DFT results

Calculations on monoclinic C12H13NO2 (P2_1, No. 4) with r2SCAN+rVV10 yield a bulk modulus of 10 GPa.

Calculations on MgCu2Al (Fm-3m) with r2SCAN meta-GGA yield a bulk modulus of 107 GPa.

With r2SCAN meta-GGA, we obtain for monoclinic Rh4SiAs3 (Pm, No. 6) a bulk modulus of 181 GPa.

Calculations on tetragonal SrLi4N2 (I4_1/amd, No. 141) with r2SCAN meta-GGA yield a bulk modulus of 57 GPa.